Calculations on substitutional zinc complexed with substitutional zinc in diamond cubic silicon (Fd3̄m, No. 227) (charge -1, spin 1/2, about C2h symmetry, nucleus: Si with 3 Si at 2.33 to 2.36 Å and 1 Zn at 2.38 Å, with the most spin, mean of 4 alike) with PBEsol on HSE06 geometries (remark: probably depends on the cell's size) yield a Voronoi atomic spin population ρ of 0.070 electrons.
Calculations on an iron-for-silicon substitution in 4H-silicon carbide (4H polytype, charge +2, spin 1, on the hexagonal site of Si, about C3v symmetry, nucleus: C with 4 Si at 1.87 to 1.90 Å, 3.61 Å from the atom with the most spin, mean of 9 alike) with r2SCAN on HSE06 geometries (remark: may be spin-contaminated) yield a Voronoi atomic spin population ρ of 0.000 electrons.
With PBEsol on HSE06 geometries, we obtain for an aluminum-for-silicon substitution in β-silicon nitride (charge 0, spin 1/2, about Cs symmetry, nucleus: Si with 4 N at 1.69 to 1.76 Å, 3.45 Å from the atom with the most spin, mean of 2 alike) a Voronoi atomic spin population ρ of 0.001 electrons.
With DD-PBE0 on HSE06 geometries, we obtain for Mo on Hf's site in monoclinic HfO2 (P21/c) (charge -3, spin 1/2, about C1 symmetry, nucleus: Hf with 7 O at 1.99 to 2.41 Å and 1 Mo at 2.74 Å, 2.74 Å from the atom with the most spin) (remark: this charge is never the stable one) a Voronoi atomic spin population ρ of -0.072 electrons.
Calculations on an iron-for-silicon substitution in α-quartz silica (charge -2, spin 2, about C2 symmetry, nucleus: Si with 4 O at 1.56 to 1.65 Å, 3.11 Å from the atom with the most spin, mean of 2 alike) with r2SCAN on HSE06 geometries yield a Voronoi atomic spin population ρ of 0.009 electrons.